Simulation summary

[r2SCAN] hexagonal Zr6VSb2 (space group P-62m, #189): electronic DOS in a window of about ±0.2 eV centered on the Fermi energy = 0.783 states/eV per atom, GH = 39.49 GPa, Hill-averaged Young's modulus = 106.0 GPa, elastic stiffness coefficient c11 = 159.5 GPa, elastic stiffness coefficient c12 = 119.3 GPa, elastic stiffness coefficient c13 = 78.92 GPa